At the DFT-LDA level, an isolated sheet of 1T-PtSSe (1L) (remark: doubtful: it includes the strain energy of another functional's geometry) shows a ΔHf of -0.37 eV/atom.
At the optB88-vdW level, TiPtSe2Te2 in Pm (remark: doubtful: it includes the strain energy of another functional's geometry) shows a ΔHf of -0.58 eV/atom.
At the GGA-PBE level, an isolated sheet of Br1 Re3 Se2 Te2 in P1̄ (1L) (remark: doubtful: it includes the strain energy of another functional's geometry) shows a ΔHf of -0.30 eV/atom.
At the GGA-PBEsol level, Na3 Te3 Tl1 in Pm3̄m shows a ΔHf of -0.51 eV/atom.